{"compound": "SnZn₂AgSr", "space_group": "Imm2", "method": "PET-MAD-S 1.6 (machine-learned potential)", "lowest ω_opt(Γ) (< 0 if imaginary) [1/cm]": 61.20}
{"compound": "MgCa₂BaO", "space_group": "P4/mmm", "method": "MACE-MPA-0 (machine-learned potential)", "lowest ω_opt(Γ) (< 0 if imaginary) [1/cm]": 72.13}
{"compound": "HgAg₂GeSe₄", "space_group": "I4̄2m", "method": "GGA-PBEsol", "lowest ω_opt(Γ) (< 0 if imaginary) [1/cm]": -47.16}
{"compound": "SmKSe₂", "space_group": "R3̄m", "method": "CHGNet 0.3.0 (machine-learned potential)", "lowest ω_opt(Γ) (< 0 if imaginary) [1/cm]": 61.50}